We ran HSE06 on the lutetium-niobium pair (Lu(Hf)–Nb(Hf)) in monoclinic hafnium(IV) oxide (space group P21/c) (charge +1, spin 1/2, about C1 symmetry, nucleus: O with 2 Hf at 2.14 to 2.16 Å and 1 Lu at 2.33 Å, with the most spin) and found that its net p spin on the atom (in its PAW sphere) is 0.642 electrons.